Simulation summary

* Sr2ScIn3O8 (space group Cm): r2SCANh (remark: doubtful: it includes the strain energy of another functional's geometry) ΔH_mix relative to SrSc2O4 (Cmcm) and SrIn2O4 (Cmcm) 7.932 meV/atom